DFT results

r²SCAN run on La21Mn8C12Bi7 in Fm-3m, cubic finished: Mn–C nearest-neighbor distance = 2.00 angstrom, La–C nearest-neighbor distance = 2.56 angstrom, La–Bi nearest-neighbor distance = 3.46 angstrom
r2SCAN+rVV10 run on Rb2CuI2Cl2 in Cmce finished: Cu–Cl nearest-neighbor distance = 2.25 angstrom, Cu–I nearest-neighbor distance = 2.75 angstrom, Rb–Cl nearest-neighbor distance = 3.37 angstrom